the gas-phase dissociation HtBu-amd⁺ → (CH3)3CNHC(CH2)NC(CH3)3 + H⁺ (parent molecule: N,N'-di-tert-butylacetamidine) was studied in ωB97M-V//ωB97X-D3(BJ) (remark: not checked against measurements), where its dissociation energy at 0 K equals 10.18 eV.

The etch step *HfF5 + *O + HF(g) + HF(g) → *HfF5-F + *O-H + HF(g) (HF splitting its H-F bond over HfF5 and O, with a second HF as the proton's relay) on fluorinated (-111) facet of m-HfO<sub>2</sub> carrying 18.3 F per square nanometre (periodic surface cell, 1.31 nm² in area) was studied in r2SCAN+rVV10 (remark: other bonds change too; the surface is metastable, as it has a lower form), where its zero-point correction to the activation barrier (from the adsorbed state) equals -0.10 eV and its zero-point correction to the transition-state energy (relative to the separated reactants) equals 0.06 eV.

Within DD-PBE0 on HSE06 geometries, the P–H complex (P<sub>Si</sub>–H<sub>i</sub>) in zinc blende SiGe (F-43m, no. 216) (ordered alloy, paramagnetic S = 1/2 centre, net charge +1, ~C3v) (remark: this charge is never the stable one) is found to have a net spin on all the Ge atoms of 0.46 electrons, a net spin on all the H atoms of 0.13 electrons, a net spin on all the P atoms of 0.18 electrons and a net spin on all the Si atoms of 0.23 electrons.

the aqueous equilibrium [PbF3]⁻ + F⁻ ⇌ [PbF4]²⁻ was studied in ωB97M-V/SMD//B3LYP-D4 with no outer waters (remark: this method missed its lab check; the method's mean absolute error on like measurements is 8.1 log units), where its log10 of the binding constant at 25 °C equals 1.0 and its standard Gibbs energy of reaction at 25 °C equals -5.4 kJ/mol.